First-principles data

[HSE12s] Na₂MoBr₆ (R3̄): maximum site-projected spin moment = 1.693 Bohr magnetons